{"compound": "AlB2-type TiB2", "space_group": "P6/mmm", "method": "DFT (PBE)", "ρ0 × λ (∥ c) [10⁻¹⁶ Ω m²]": 26.78}
{"compound": "aluminum (Al)", "space_group": "I4/mmm", "method": "DFT (PBE)", "ρ0 × λ (∥ c) [10⁻¹⁶ Ω m²]": 5.031}